Simulation summary

[LDA] NaIrSe2 in R-3m: mean atomic volume = 19.7 Å³ per atom
[PBEsol] TiPd2 in Immm: mean atomic volume = 14.8 Å³ per atom
[r²SCAN] MgSiPSb in Cc: mean atomic volume = 25.1 Å³ per atom
[PBEsol] Lu2IrNi3 in R-3m: mean atomic volume = 14.8 Å³ per atom
[SevenNet-0 (machine-learned potential)] BaZn2GeAl in I4mm (remark: doubtful: it relaxed to a cell whose proportions differ from the given one's by over 8%): mean atomic volume = 22.7 Å³ per atom
[EAM (force field)] PtPd2Al in I4/mcm (remark: doubtful): mean atomic volume = 14.9 Å³ per atom
[HSE06] Cs4Au2SbAs in Amm2: mean atomic volume = 40.5 Å³ per atom
[MS-B86bl] HgRhNiIn in F-43m: mean atomic volume = 16.0 Å³ per atom
[SCAN+rVV10] Hf3Te2 in I4/mmm: mean atomic volume = 24.5 Å³ per atom
[r²SCAN] ZrRhPt in P6_3/mmc: mean atomic volume = 16.5 Å³ per atom
[r2SCAN+SOC] NbZn2Ag in P4/mmm: mean atomic volume = 15.7 Å³ per atom
[PET-OMat-S (machine-learned potential)] MgZnO2 in P3m1, -1% biaxial strain in the (0001) plane: mean atomic volume = 12.2 Å³ per atom
[PBEsol] Zn2Sn3O8 in C2/m: mean atomic volume = 12.4 Å³ per atom
[r2SCAN+rVV10] Ta4Ti3 in P6/mmm: mean atomic volume = 17.5 Å³ per atom
[r2SCAN+SOC] Sr4ZrPb3O12 in P-1: mean atomic volume = 14.5 Å³ per atom
[mBEEF] NbTiMo2 in F-43m: mean atomic volume = 15.9 Å³ per atom